Within r2SCAN with spin–orbit coupling, CsTlSnCl6 in P312 is found to have a spin splitting of the valence band of 19 meV and a spin splitting of the conduction band of 0.00 meV.